Compound, Case, Theory, Remark, Result
Si36N22C28H54 model of a-SiCN:H at 39 at% H, "reaction Si-C + H2O → Si-OH + H-C of one molecule with one Si-C bond, one scissile bond (1.89 Å) chosen for a low-lying product state, attacked Si centre bound to 1 H, 1 N and 2 C, leaving-group C bound to 1 H and 3 Si at 90°, 110° and 146° to the scissile bond", rev-vdW-DF2 on r2SCAN+rVV10 geometries, not checked against measurements; the glass is a bond-switching model, energy of the pre-reaction complex relative to the gas-phase molecule and the bare glass -0.41 eV
a-SiO2 (4.1 F/nm²), "C atom (in C2H4O; bonded to H, O and C, and to O of the surface) of reacted MeCHO (inserted into a surface Si-O bond), adsorbate coverage of 0.69 per nm²", r2SCAN ΔSCF on r2SCAN+rVV10 geometries, "its lab check passed, but had no case like this; one small patch, and a learned potential made the glass; the surface is metastable, as it has a lower form; other products may be lower", "C 1s binding energy (referenced to the vacuum level of the adsorbate-free surface, calibrated to one measured line) 294.46 eV"
"BuPO3H2 adsorbed on Si(100)-(2×1), with one Cl on each dimer atom", "molecular adsorption, coverage 0.42 nm⁻²", r2SCAN+rVV10, "at best metastable, as a reacted form is lower in r2SCAN+rVV10; a bond of the surface opens", "substrate deformation energy E_def,sub 2.65 eV; deformation energy of the adsorbate 0.54 eV; interaction energy (E_int) of the distorted fragments, adsorbate and surface -4.02 eV; non-local dispersion part of the adsorption energy -0.54 eV"
ligand-exchange intermediate for WCl5(g) + AlH3(g) → WHCl4(g) + AlH2Cl(g), "doublet, with both the old and the new bonds, off the path", ωB97X-V, -, Al–Cl separation for the bond created by the reaction 2.28 Å; Al-Cl MBO (bond formed on reaction) 0.69
MoCl4 adsorbed on Mo(110) precovered with 23.2 B per nm², 1.12 nm² cell, r2SCAN+rVV10//rev-vdW-DF2, the same calculation in rev-vdW-DF2 missed its lab check on clean surfaces; an adsorbed state may be short-lived, ΔE_ads (negative for stable adsorption) -3.65 eV
the gas-phase dissociative electron attachment e⁻ + Ru(CO)4(PMe3) → Ru(CO)3(PMe3)⁻ + CO, -, PBE0-D3(BJ)//ωB97X-D3(BJ), not checked against measurements, minimum energy thermochemically required for the reaction at 0 K 0.38 eV
the reaction CH3NH2* → CH3* + NH2* on Al/Rh-terminated RhAl(110), -, rev-vdW-DF2, -, "C–N distance in the transition state, breaking bond 2.12 Å; transition-state imaginary-mode wavenumber with immobile slab atoms, sign dropped 516 cm-1; Bader charge on the adsorbate in the transition state (net) -0.51 e; zero-point energy contribution to the forward activation barrier -0.22 eV"
Σ37 (610)[001] symmetric tilt grain boundary in fcc Rh, -, r²SCAN, -, "largest interstitial void radius, measured to the nearest nucleus 2.33 Å"
isolated neutral Mo–Sn atom pair, "lowest state found, referenced to the free atoms", scalar-relativistic ωB97M-V, not checked against measurements, pair interaction energy at an interatomic distance of 2.4 Å -0.918 eV
(20-27) symmetric tilt grain boundary about the [1-210] axis in hcp Ru, -, LAK + Landauer transport, the same calculation in r2SCAN missed its lab check; a lower structure may exist, specific resistance 0.494 fΩ m²; average reflection probability R 46.6 %; Landauer conductance divided by cross-sectional area 0.9433 ×10¹⁵ S/m²
a Si dangling bond (backed by two Si and one O) near the interface of HfSiO4 on Si(001), "0.7 Å into the Si from interface 1, the upper (001) face of Si against HfSiO4, total charge 0, reaction: Si• + H2 → Si-H + H", r²SCAN, "one path at one site in one model; the released atom ends up bonded, not free; the products have a lower arrangement; only H's modes are counted; the same calculation in HSE06 missed its lab check", "ΔE_ZPE‡ (forward, H) -0.115 eV; ZPE correction to E_a,fwd with D in place of H -0.081 eV; zero-point correction to the reverse barrier with hydrogen -0.166 eV; ZPE(transition state) − ZPE(final state) for deuterium -0.118 eV; zero-point energy correction to the reaction energy, with hydrogen 0.051 eV; reaction ZPE change, products minus reactants, with D 0.036 eV"
polar o-HfO2 co-doped on the cation sublattice with Sc (3.12%) and Nb (3.12%), "stress-free, one Hf30ScNbO64 SQS, monodomain, 1 = long axis, 3 = polarization direction with fluorite as the nonpolar reference", r²SCAN, not checked against measurements, elastic tensor component C11 378 GPa; elastic tensor component C22 413 GPa; elastic tensor component C33 406 GPa; elastic tensor component C23 131 GPa; elastic tensor component C13 107 GPa; elastic tensor component C12 143 GPa